MgCdZn2S4 (space group #121), temperature: 500 / Boltzmann equation in r2SCAN / average lattice thermal conductivity at 500 K from the Boltzmann transport equation with r2SCAN 5.99 W/m-K / smallest principal value of the lattice thermal conductivity tensor at 500 K from the Boltzmann transport equation with r²SCAN 5.54 W/m-K / highest-to-lowest directional ratio of lattice thermal conductivity κl at 500 K obtained by solving the BTE with r2SCAN force constants 1.12 / mean relative phonon linewidth at 500 K (BTE, r2SCAN) 2.49 % / proportion of κL due to wave-like phonon tunnelling at 500 K (Boltzmann equation, r2SCAN) 2.51 %